Computed values

With DFT-r2SCAN, we obtain for interstitial N at the Al3Sc(111)/Ru(0001) coincidence interface (one solute per 0.87 nm² of interface, lattice-matched at 3:13 surface cells with a 16.1° twist, mismatch strain of 2.7% and 2.7% taken up by Ru) (remark: this method missed its lab check; an idealized interface, with no sites tried inside the Ru; the conductor would break within itself first) a change in ideal work of separation per segregant atom, Rice-Wang thermodynamic model, segregant on the Al3Sc fracture surface (negative if embrittling) of 0.01 eV and a change in work of separation per unit area, solute on the Al3Sc fracture surface of 0.00 J/m². Calculations on gaseous TiHF2⁺ (cation of: difluorohydridotitanium) with ωB97M-V//ωB97X-D3(BJ) yield a GS spin multiplicity of 1. With DFT-r2SCAN, we obtain for the coherent (111) twin boundary in CdTe (cadmium telluride) [F-43m, No. 216] (rotational twin, 3% compressive strain normal to the plane, including the work against the corresponding constant stress) a dilatation normal to the fault plane of 0.015 Å and a −eΔφ across the fault, going toward the cation face (φ = electrostatic potential) of 0.010 eV. With RPBE//rev-vdW-DF2, we obtain for the dissociation of adsorbed C2H6 into adsorbed C2H5 and H on Rh(211) (remark: the reactant is unbound in this method, so this means little) an activation barrier relative to the adsorbed reactant of 0.69 eV. With DFT-HSE06, we obtain for interstitial Ti in diamond cubic Si [Fd-3m] (charge +2, spin 1, about C3v symmetry, nucleus: Si with 4 Si at 2.34 to 2.36 Å, 4.82 Å from the atom with the most spin, mean of 3 alike) (remark: the isotropic part lacks core polarization) a ²⁹Si A-tensor principal component of least magnitude of -10.9 MHz, a middle principal silicon-29 HFC value by magnitude of -11.1 MHz and a ²⁹Si HF tensor principal value Aii (largest in magnitude) of -13.2 MHz. Calculations on fluorine interstitial (F_i) in amorphous In-Zn oxide with In:Zn = 2:1 (fluoride site at q = -1, F–In bond lengths 2.15 and 2.29 Å, Fermi level at the CBM, referenced to ½F2) with HSE06 (relaxed in HSE06) (remark: a learned potential made the glass; not checked against measurements; one site in one model) yield an energy of formation for charge state -1 of -3.23 eV. Calculations on SiH3SiH2 adsorbed on Si-terminated CoSi2(111) precovered with 6.3 CH2CHCH2 per nm² (1.12 nm² cell) with rev-vdW-DF2 (remark: this method missed its lab check on clean surfaces; the surface itself rearranges; the layer rearranges into a higher form than its reference, and a lower one may exist; the search may have missed a lower arrangement of the layer) yield an E_f (vs. SiH4(g), H2(g)) of 0.76 eV. Calculations on a random distribution of tantalum vacancies in TaN (tantalum nitride) [Fm-3m, No. 225] (2.9 defects per 100 lattice sites, i.e. 6% of the Ta sublattice) with LDA on PBEsol geometries (remark: the perfect host distorts too) yield a DOS at EF of 0.31 states/(eV atom). Calculations on Cl_i in intermetallic Al3Zr [Pm-3m, No. 221] with DFT-r2SCAN yield a relaxation volume in a 216-site supercell of 29.0 Å^3, a separation between the defect atom and its nearest Al neighbour of 2.23 Å and a Bader net charge of the chlorine atom forming the defect of -1.39 e. With DFT-PBEsol, we obtain for ZrO2 with the monoclinic P21/c crystal structure (in-plane cell vectors of the polar phase's (011) plane scaled by -2% biaxial strain, own orientation of lowest energy) (remark: not checked against measurements) a ⟨ε^S⟩, static relative permittivity of 22.6, a static permittivity normal to the film (at fixed strain, with its long axis at about 45° to the film's normal, its twofold axis in the film's plane and the normal within its acute angle) of 20.6, a one third of the trace of the optical dielectric tensor of 5.29, a smallest principal value of εr^S (static) of 17.7, an intermediate principal component of the static permittivity tensor (clamped) of 23.1 and a largest principal low-frequency dielectric constant, clamped (fixed strain) of 26.9. Calculations on CNH2_ads → CNH_ads + H_ads on silicon-terminated TiSi2(111) with the C54 structure with r2SCAN+rVV10//rev-vdW-DF2 (remark: not checked against measurements; the surface itself rearranges) yield a ΔEr (each adsorbed species calculated separately) of 0.10 eV. Calculations on a Br atom (no bond to the surface; accepting 3 H bonds from N) of reacted HBr (split into Br (with no bond to the surface) and H (on N)) on NH2/NH-terminated a-Si3N4 (4.3 NH2 nm⁻², 4.3 NH nm⁻²) (areal coverage of 0.86 per square nanometer) with r2SCAN+rVV10 (remark: one small patch, and a learned potential made the glass; the surface is metastable, as it has a lower form; other products may be lower) yield a d_min(H···A) for H-bonds accepted from N of 2.27 Å and a z − z(top heavy atom of the adsorbate-free surface) of 0.8 Å.